DFT results

Sm$_4$O$_4$Se$_3$ [No. 38], free carriers (electrons) by r2SCAN+SOC → Seebeck coefficient at 600 K (doping 1e+18 per cm³) -587 μV/K, Seebeck coefficient at 600 K (doping 1e+19 per cm³) -390 μV/K, Seebeck coefficient at 600 K (doping 1e+20 per cm³) -207 μV/K, Seebeck coefficient at 600 K (doping 1e+21 per cm³) -65 μV/K